Computed values

the reaction MoO2Br2* + Si* → MoO2Br* + SiBr* on Si-terminated hexagonal MoSi2(10-11) was studied in harmonic transition-state theory on RPBE//rev-vdW-DF2, where its log10 of the forward rate constant in site⁻¹ s⁻¹ at 200 °C and unit coverages equals 3.0, its log10 of the forward rate constant in site⁻¹ s⁻¹ at 300 °C and unit coverages equals 4.6, its log10 of the forward rate constant in site⁻¹ s⁻¹ at 400 °C and unit coverages equals 5.8 and its log10 of the backward rate constant in site⁻¹ s⁻¹ at 300 °C and unit coverages equals 0.5.

the surface reaction CCH2CH2CH(O)CHC* + O* ⟶ CCH2CHCH(O)CHC* + OH* on the Ru(0001) slab was studied in harmonic transition-state theory on r2SCAN+rVV10//rev-vdW-DF2 (remark: the same calculation in rev-vdW-DF2 missed its lab check on barriers), where its log10 of the forward rate constant in site⁻¹ s⁻¹ at 200 °C and unit coverages equals -10.8, its log10 of the forward rate constant in site⁻¹ s⁻¹ at 300 °C and unit coverages equals -6.5, its log10 of the forward rate constant in site⁻¹ s⁻¹ at 400 °C and unit coverages equals -3.5 and its log10 of the backward rate constant in site⁻¹ s⁻¹ at 300 °C and unit coverages equals 3.1.

Within harmonic transition-state theory on optB88-vdW//rev-vdW-DF2, the reaction W((CH3)3CN)* + O* → W(CH3C(CH2)(CH3)N)* + OH* on W(110) (remark: the same calculation in rev-vdW-DF2 missed its lab check on barriers; a bond is so stretched that an adsorbate may be little more than its pieces; a ligand is bound by another atom than usual; the barrier may be far too high, as the path may not begin at the reactant's lowest pose) is found to have a log10 of the forward rate constant in site⁻¹ s⁻¹ at 200 °C and unit coverages of -9.2, a log10 of the forward rate constant in site⁻¹ s⁻¹ at 300 °C and unit coverages of -5.4 and a log10 of the forward rate constant in site⁻¹ s⁻¹ at 400 °C and unit coverages of -2.7.

Within harmonic transition-state theory on optB88-vdW//rev-vdW-DF2, the dissociation of adsorbed CH3NH2 into adsorbed CH3 and NH2 on the Si-terminated NiSi2(111) surface (remark: the same calculation in rev-vdW-DF2 missed its lab check on barriers) is found to have a log10 k_fwd (s⁻¹) at 200 °C of -4.2, a log10 k_fwd (s⁻¹) at 300 °C of -1.3, a log10 k_fwd (s⁻¹) at 400 °C of 0.9, a log10 of the backward rate constant in site⁻¹ s⁻¹ at 300 °C and unit coverages of -12.3 and a log10 of the reactive uptake coefficient per gas-surface collision at T = 300 °C of -9.1.

Within harmonic transition-state theory on r2SCAN+rVV10//rev-vdW-DF2, the reaction Pt(CH3)(CO)2* → Pt(CO)2* + CH3* on Si-terminated PtSi(011) (axes b < a < c) (remark: the same calculation in rev-vdW-DF2 missed its lab check on barriers) is found to have a log10 k_fwd (s⁻¹) at 200 °C of 12.4, a log10 k_fwd (s⁻¹) at 300 °C of 12.5, a log10 k_fwd (s⁻¹) at 400 °C of 12.5 and a log10 of the backward rate constant in site⁻¹ s⁻¹ at 300 °C and unit coverages of -4.7.

the surface reaction AlF2_ads → AlF_ads + F_ads on CoAl(110), Al/Co termination was studied in harmonic transition-state theory on RPBE//rev-vdW-DF2, where its log10 k_fwd (s⁻¹) at 200 °C equals 5.6, its log10 k_fwd (s⁻¹) at 300 °C equals 6.8, its log10 k_fwd (s⁻¹) at 400 °C equals 7.7 and its log10 of the backward rate constant in site⁻¹ s⁻¹ at 300 °C and unit coverages equals 11.9.

the NbI5* + SiCl3* → NbI4* + SiCl3I* step on the (10-12) surface of NbSi2 with Si termination was studied in harmonic transition-state theory on rev-vdW-DF2 (remark: this method missed its lab check on barriers; further bonds break past the saddle), where its log10 of the forward rate constant in site⁻¹ s⁻¹ at 200 °C and unit coverages equals 7.6, its log10 of the forward rate constant in site⁻¹ s⁻¹ at 300 °C and unit coverages equals 8.5 and its log10 of the forward rate constant in site⁻¹ s⁻¹ at 400 °C and unit coverages equals 9.0.

the surface step SiCl3OC(CH3)(CHC(CH3)(O))* → SiCl2OC(CH3)(CHC(CH3)(O))* + Cl* on the Co/Si-terminated CoSi(100) surface was studied in harmonic transition-state theory on rev-vdW-DF2 (remark: this method missed its lab check on barriers; a lower, chelated state may have been missed), where its log10 k_fwd (s⁻¹) at 200 °C equals 5.8, its log10 k_fwd (s⁻¹) at 300 °C equals 7.0 and its log10 k_fwd (s⁻¹) at 400 °C equals 7.9.

the reaction Ru(acac)(CO)* → Ru(acac)* + CO* on Al-terminated RuAl(100) (acac: acetylacetonate) was studied in harmonic transition-state theory on optB88-vdW//rev-vdW-DF2 (remark: the same calculation in rev-vdW-DF2 missed its lab check on barriers; the saddle has no imaginary mode on a rigid slab; the barrier may be too low, as DFT didn't follow the whole path), where its log10 k_fwd (s⁻¹) at 200 °C equals -12.6, its log10 k_fwd (s⁻¹) at 300 °C equals -8.2, its log10 k_fwd (s⁻¹) at 400 °C equals -5.2 and its log10 of the backward rate constant in site⁻¹ s⁻¹ at 300 °C and unit coverages equals 2.2.

Within harmonic transition-state theory on optB88-vdW//rev-vdW-DF2, SiBr2I(ads) → SiBrI(ads) + Br(ads) on Si-terminated Mo5Si3(110) (remark: the same calculation in rev-vdW-DF2 missed its lab check on barriers; the saddle has no imaginary mode on a rigid slab) is found to have a log10 k_fwd (s⁻¹) at 200 °C of 9.0, a log10 k_fwd (s⁻¹) at 300 °C of 9.6, a log10 k_fwd (s⁻¹) at 400 °C of 10.0 and a log10 of the backward rate constant in site⁻¹ s⁻¹ at 300 °C and unit coverages of 1.4.

the reaction CHC* → C2* + H* on Ni/Si-terminated NiSi(010) (axes b < a < c) was studied in harmonic transition-state theory on RPBE//rev-vdW-DF2 (remark: the surface itself rearranges), where its log10 k_fwd (s⁻¹) at 200 °C equals 3.0, its log10 k_fwd (s⁻¹) at 300 °C equals 4.8, its log10 k_fwd (s⁻¹) at 400 °C equals 6.2 and its log10 of the backward rate constant in site⁻¹ s⁻¹ at 300 °C and unit coverages equals 7.4.

the reaction MoHCp(CO)* → MoH(Cp)* + CO* on Mo(110) was studied in harmonic transition-state theory on RPBE//rev-vdW-DF2 (remark: only an estimate, as no saddle converged; further bonds break past the saddle), where its log10 k_fwd (s⁻¹) at 200 °C equals 3.6, its log10 k_fwd (s⁻¹) at 300 °C equals 5.4, its log10 k_fwd (s⁻¹) at 400 °C equals 6.6 and its log10 of the backward rate constant in site⁻¹ s⁻¹ at 300 °C and unit coverages equals 13.1.

Within harmonic transition-state theory on rev-vdW-DF2, the elementary step Si2H6(ads) + Cl(ads) → SiH3SiH2(ads) + HCl(ads) on C54-TiSi2(111) with Si termination (remark: this method missed its lab check on barriers; only an estimate, as no saddle converged) is found to have a log10 of the forward rate constant in site⁻¹ s⁻¹ at 200 °C and unit coverages of 2.3, a log10 of the forward rate constant in site⁻¹ s⁻¹ at 300 °C and unit coverages of 4.1, a log10 of the forward rate constant in site⁻¹ s⁻¹ at 400 °C and unit coverages of 5.4 and a log10 of the backward rate constant in site⁻¹ s⁻¹ at 300 °C and unit coverages of 9.4.

Within harmonic transition-state theory on r2SCAN+rVV10//rev-vdW-DF2, acac(ads) + HCOOH(ads) → Hacac(ads) + HCOO(ads) on Co(0001) (Hacac: acetylacetone (enol), acac: acetylacetonate) (remark: the same calculation in rev-vdW-DF2 missed its lab check on barriers) is found to have a log10 of the forward rate constant in site⁻¹ s⁻¹ at 200 °C and unit coverages of 7.0, a log10 of the forward rate constant in site⁻¹ s⁻¹ at 300 °C and unit coverages of 7.9, a log10 of the forward rate constant in site⁻¹ s⁻¹ at 400 °C and unit coverages of 8.5 and a log10 of the backward rate constant in site⁻¹ s⁻¹ at 300 °C and unit coverages of 8.7.

the reaction Ir(CH2CHCH2)(CO)3* → Ir(CO)3* + CH2CHCH2* on Si-terminated IrSi(011) (axes b < a < c) was studied in harmonic transition-state theory on r2SCAN+rVV10//rev-vdW-DF2 (remark: the same calculation in rev-vdW-DF2 missed its lab check on barriers), where its log10 k_fwd (s⁻¹) at 200 °C equals 10.1, its log10 k_fwd (s⁻¹) at 300 °C equals 10.7, its log10 k_fwd (s⁻¹) at 400 °C equals 11.2, its log10 of the backward rate constant in site⁻¹ s⁻¹ at 300 °C and unit coverages equals 0.0 and its log10 of the reactive uptake coefficient per gas-surface collision at T = 300 °C equals 0.0.

Within harmonic transition-state theory on r2SCAN+rVV10//rev-vdW-DF2, the reaction AlCpCl* → Al(Cp)* + Cl* on Al/Sc-terminated Al3Sc(111) (remark: the same calculation in rev-vdW-DF2 missed its lab check on barriers) is found to have a log10 k_fwd (s⁻¹) at 200 °C of 11.1, a log10 k_fwd (s⁻¹) at 300 °C of 11.4, a log10 k_fwd (s⁻¹) at 400 °C of 11.6 and a log10 of the backward rate constant in site⁻¹ s⁻¹ at 300 °C and unit coverages of 9.4.

Within harmonic transition-state theory on optB88-vdW//rev-vdW-DF2, the surface reaction CH2CHNH2_ads → CHCHNH2_ads + H_ads on NiAl(110), Al/Ni termination (remark: the same calculation in rev-vdW-DF2 missed its lab check on barriers) is found to have a log10 k_fwd (s⁻¹) at 200 °C of 5.4, a log10 k_fwd (s⁻¹) at 300 °C of 6.6, a log10 k_fwd (s⁻¹) at 400 °C of 7.5, a log10 of the backward rate constant in site⁻¹ s⁻¹ at 300 °C and unit coverages of 6.6 and a log10 of the reactive uptake coefficient per gas-surface collision at T = 300 °C of -4.7.

the surface reaction PF3_ads → PF2_ads + F_ads on IrAl(110), Al/Ir termination was studied in harmonic transition-state theory on RPBE//rev-vdW-DF2 (remark: no saddle, as the path falls straight to the products), where its log10 k_fwd (s⁻¹) at 200 °C equals 7.6, its log10 k_fwd (s⁻¹) at 300 °C equals 8.5, its log10 k_fwd (s⁻¹) at 400 °C equals 9.1, its log10 of the backward rate constant in site⁻¹ s⁻¹ at 300 °C and unit coverages equals 7.0 and its log10 of the reactive uptake coefficient per gas-surface collision at T = 300 °C equals 0.0.

Within harmonic transition-state theory on rev-vdW-DF2, the reaction Rh(CH2CHCH2)(CO)* → Rh(CO)* + CH2CHCH2* on Si-terminated MnP-type RhSi(011) (axes b < a < c) (remark: this method missed its lab check on barriers; only an estimate, as no saddle converged) is found to have a log10 k_fwd (s⁻¹) at 200 °C of 7.6, a log10 k_fwd (s⁻¹) at 300 °C of 8.5, a log10 k_fwd (s⁻¹) at 400 °C of 9.2 and a log10 of the backward rate constant in site⁻¹ s⁻¹ at 300 °C and unit coverages of 11.2.

the reaction Ti(CH3CH(CH3)O)2(NH)* → Ti(CH3CH(CH3)OH)(CH3CH(CH3)O)N* on N/Ti-terminated TiN(100) was studied in harmonic transition-state theory on r2SCAN+rVV10//rev-vdW-DF2 (remark: the same calculation in rev-vdW-DF2 missed its lab check on barriers), where its log10 k_fwd (s⁻¹) at 200 °C equals -8.5, its log10 k_fwd (s⁻¹) at 300 °C equals -4.9, its log10 k_fwd (s⁻¹) at 400 °C equals -2.3 and its common logarithm of the rate constant of the back reaction in s⁻¹ at 300 °C equals 10.8.

the reaction Ti(N(CH3)2)2Cl2* + Al(N(CH3)2)2* → Al(N(CH3)2)2Cl* + Ti(N(CH3)2)2Cl* on Al-terminated γ-TiAl(110) was studied in harmonic transition-state theory on RPBE//rev-vdW-DF2 (remark: may include the slab's own magnetism; close to its periodic image, so may depend on the cell's size; a lower minimum lies just before the saddle), where its log10 of the forward rate constant in site⁻¹ s⁻¹ at 200 °C and unit coverages equals 6.1, its log10 of the forward rate constant in site⁻¹ s⁻¹ at 300 °C and unit coverages equals 7.3 and its log10 of the forward rate constant in site⁻¹ s⁻¹ at 400 °C and unit coverages equals 8.2.

Within harmonic transition-state theory on rev-vdW-DF2, the surface reaction Hf(NH)I_ads → Hf(NH)_ads + I_ads on HfN(100), Hf/N termination (remark: this method missed its lab check on barriers; the program warned about an electronic state; close to its periodic image, so may depend on the cell's size) is found to have a log10 k_fwd (s⁻¹) at 200 °C of 4.5, a log10 k_fwd (s⁻¹) at 300 °C of 5.9, a log10 k_fwd (s⁻¹) at 400 °C of 6.9 and a log10 of the backward rate constant in site⁻¹ s⁻¹ at 300 °C and unit coverages of 11.8.

Within harmonic transition-state theory on rev-vdW-DF2, the reaction cyclo[C(C)CHCHCHCH]* → CHCHCHC(C)CH* on Ni-terminated δ-Ni2Si(100) (axes b < a < c) (remark: this method missed its lab check on barriers) is found to have a log10 k_fwd (s⁻¹) at 200 °C of -3.0, a log10 k_fwd (s⁻¹) at 300 °C of -0.2, a log10 k_fwd (s⁻¹) at 400 °C of 1.8 and a common logarithm of the rate constant of the back reaction in s⁻¹ at 300 °C of 6.5.

Ta(CH3)2(NH3)Cl2* dissociation into Ta(CH3)2Cl2* + NH3* on the nitrogen-terminated (10-11) surface of ε-TaN was studied in harmonic transition-state theory on rev-vdW-DF2 (remark: this method missed its lab check on barriers; a stray imaginary mode, so a lower structure may lie near), where its log10 k_fwd (s⁻¹) at 200 °C equals 5.0, its log10 k_fwd (s⁻¹) at 300 °C equals 6.5, its log10 k_fwd (s⁻¹) at 400 °C equals 7.6 and its log10 of the backward rate constant in site⁻¹ s⁻¹ at 300 °C and unit coverages equals -0.6.

Within harmonic transition-state theory on optB88-vdW//rev-vdW-DF2, the reaction SiH3SiH2SiH2* → SiH3SiH2* + SiH2* on Si-terminated tetragonal WSi2(112) (remark: the same calculation in rev-vdW-DF2 missed its lab check on barriers) is found to have a log10 k_fwd (s⁻¹) at 200 °C of 4.9, a log10 k_fwd (s⁻¹) at 300 °C of 6.3, a log10 k_fwd (s⁻¹) at 400 °C of 7.2 and a log10 of the backward rate constant in site⁻¹ s⁻¹ at 300 °C and unit coverages of 2.1.

Within harmonic transition-state theory on r2SCAN+rVV10//rev-vdW-DF2, HCN(a) → CN(a) + H(a) on the Cu(111) facet (remark: the same calculation in rev-vdW-DF2 missed its lab check on barriers) is found to have a log10 k_fwd (s⁻¹) at 200 °C of 5.8, a log10 k_fwd (s⁻¹) at 300 °C of 7.1, a log10 k_fwd (s⁻¹) at 400 °C of 8.0, a log10 of the backward rate constant in site⁻¹ s⁻¹ at 300 °C and unit coverages of 1.5 and a log10 of the reactive uptake coefficient per gas-surface collision at T = 300 °C of -3.6.

the reaction CCHCHCCHC* → CHCCHCHC* + C* on Rh(111) precovered with 4.0 CO per nm² (1.01 nm² cell) was studied in harmonic transition-state theory on r2SCAN+rVV10//rev-vdW-DF2 (remark: the same calculation in rev-vdW-DF2 missed its lab check on clean surfaces' barriers; the slab's lower magnetic state isn't used), where its log10 k_fwd (s⁻¹) at 200 °C equals -1.7, its log10 k_fwd (s⁻¹) at 300 °C equals 1.0, its log10 k_fwd (s⁻¹) at 400 °C equals 2.9 and its log10 of the backward rate constant in site⁻¹ s⁻¹ at 300 °C and unit coverages equals 1.6.

Within harmonic transition-state theory on optB88-vdW//rev-vdW-DF2, the dissociation of adsorbed CHCHC into adsorbed CHC and CH on the Si-terminated TaSi2(10-12) surface (remark: the same calculation in rev-vdW-DF2 missed its lab check on barriers; the surface itself rearranges; a much lower path may exist) is found to have a log10 k_fwd (s⁻¹) at 200 °C of -6.5, a log10 k_fwd (s⁻¹) at 300 °C of -3.1 and a log10 k_fwd (s⁻¹) at 400 °C of -0.6.

the elementary step MoNCl4* → MoNCl3* + Cl* on β-Mo2N(001) (Mo/N termination) was studied in harmonic transition-state theory on RPBE//rev-vdW-DF2, where its log10 k_fwd (s⁻¹) at 200 °C equals -0.2, its log10 k_fwd (s⁻¹) at 300 °C equals 2.0, its log10 k_fwd (s⁻¹) at 400 °C equals 3.5 and its log10 of the backward rate constant in site⁻¹ s⁻¹ at 300 °C and unit coverages equals -5.5.

the reaction AlH(CH3)2* → Al(CH3)2* + H* on Al-terminated θ-CuAl2(001) precovered with 2.2 acac per nm² (1.83 nm² cell, acac: acetylacetonate) was studied in harmonic transition-state theory on r2SCAN+rVV10//rev-vdW-DF2 (remark: the same calculation in rev-vdW-DF2 missed its lab check on clean surfaces' barriers; the surface itself rearranges; the layer rearranges into a lower form than its reference; the layer has a lower arrangement that the search missed; counts from the reactant's rearranged layer), where its log10 k_fwd (s⁻¹) at 200 °C equals 9.2, its log10 k_fwd (s⁻¹) at 300 °C equals 10.0 and its log10 k_fwd (s⁻¹) at 400 °C equals 10.6.

CHCF(a) → CCF(a) + H(a) on the Ir(111) facet was studied in harmonic transition-state theory on r2SCAN+rVV10//rev-vdW-DF2 (remark: the same calculation in rev-vdW-DF2 missed its lab check on barriers), where its log10 k_fwd (s⁻¹) at 200 °C equals -1.2, its log10 k_fwd (s⁻¹) at 300 °C equals 1.3, its log10 k_fwd (s⁻¹) at 400 °C equals 3.1, its log10 of the backward rate constant in site⁻¹ s⁻¹ at 300 °C and unit coverages equals 6.2 and its log10 of the reactive uptake coefficient per gas-surface collision at T = 300 °C equals 0.0.